Zn4SSeTe2 (I-42m) by DFT-HSE06 => electron effective mass m* 0.16 mₑ
Bi3SbS8 (Cm, #8) by rev-vdW-DF2 => electron effective mass m* 0.38 mₑ
Cd3MgTe4 (P-43m, #215) by DFT-r2SCAN => electron effective mass m* 0.12 mₑ
Hg2MgS3 (Imm2, #44) by optB86b-vdW => electron effective mass m* 0.09 mₑ
Cu2CrS4 (P-42m) by rVV10 (remark: doubtful: the gap is so narrow that the bands may be inverted) => electron effective mass m* 2.18 mₑ
Cu4YLa3S4Te4 (P1, #1) by DFT-PBEsol => electron effective mass m* 0.29 mₑ
Cu4Y4O4SeS3 (I4mm, #107) by DFT-HSE06 => electron effective mass m* 0.33 mₑ
HgCd2MgTe4 (I-4, #82) by SCAN+rVV10 => electron effective mass m* 0.08 mₑ
Cu2TeBr6 (R-3, #148) by HSE06+D3 => electron effective mass m* 0.72 mₑ
In4GaP4As (Imm2) by DFT-PBEsol => electron effective mass m* 0.04 mₑ
SnNbTaO6 (C2, #5) by r²SCAN+D3(BJ) (remark: doubtful) => electron effective mass m* 1.64 mₑ
Cu2GeS2Te (Imm2) by r²SCAN+rVV10 => electron effective mass m* 0.25 mₑ
BaBi2F12 (P-1), sheet, 1 layer by HSE06+D3(BJ) => electron effective mass m* 1.20 mₑ
ThNAt (P4/nmm), sheet, 3 layers by r²SCAN+D3(BJ) => electron effective mass m* 0.55 mₑ
Ag2SrGeS4 (I222, #23) by DFT (LDA) (remark: doubtful: the gap is so narrow that the bands may be inverted) => electron effective mass m* 0.21 mₑ
Cd4Ba4P4BrCl3 (R3m, #160) by rev-vdW-DF2 => electron effective mass m* 0.17 mₑ